[rev-vdW-DF2//r2SCAN+rVV10] amorphous SiO2 surface with an OH density of 4.1 nm⁻², tetrakis(dimethylamido)hafnium adsorbed on a full inhibitor layer of dichlorodimethylsilane (bound by SiMe2Cl2 + H* → SiC2H6Cl* + HCl; 2.8 per nm²), surface cell area 1.45 nm² (remark: not checked against measurements; one patch of a glass that a learned potential made; the slab has a lower form): non-dissociative adsorption energy (negative if bound) = -0.61 eV